* Y2Pb2O7 [Fd-3m]: G0W0@r2SCAN electrons' onset of fast impact ionisation by G0W0 8.3 eV, holes' onset of fast impact ionisation by G0W0 4.4 eV, lifetime of electrons 15 eV above the conduction bottom by G0W0 1.33 fs, calculated band gap by G0W0, as the ionisation rates use it 2.51 eV